## (0001) surface of β-Si3N4 with NH2 and NH coverages of 6.0 and 6.0 nm⁻², surface N atom (bonded to 2 Si, and to Hf of the adsorbate; 1.5 Å below the adsorbate-free surface's top heavy atom) beside the adsorbed product of the step Hf-N-H* + BCl3 → Hf-N-BCl2* + HCl (earlier: HfCl4 binds at N-H and loses Cl as HCl, then NH3 replaces the grafted group's Cl with NH2, releasing HCl (three times)), adsorbed at an areal density of 0.67/nm²
PBEsol ΔSCF on r2SCAN+rVV10 geometries results
remark: its lab check passed, but had no case like this; the product may have lower forms
N 1s XPS peak position on a binding-energy scale zeroed at the adsorbate-free surface's vacuum level and calibrated with one measured line: 399.68 eV
ΔBE(N 1s) vs. the substrate peak: -0.87 eV

## amorphous SiO2 surface at a coverage of 4.1 OH per nm², N atom (in C4H12N2Zr; bonded to 2 C and Zr; one of 2 alike) of the adsorbed product of the step O-H* + O-Zr(NMe2)3* → (O)2Zr(NMe2)2* + HNMe2 (earlier: Zr(NMe2)4 binds at O-H and loses NMe2 as HNMe2), adsorbed at an areal density of 0.69/nm²
PBEsol ΔSCF on r2SCAN+rVV10 geometries results
remark: its lab check passed, but had no case like this; one small patch, and a learned potential made the glass; the surface is metastable, as it has a lower form; the product may have lower forms
N 1s XPS peak position on a binding-energy scale zeroed at the adsorbate-free surface's vacuum level and calibrated with one measured line: 403.59 eV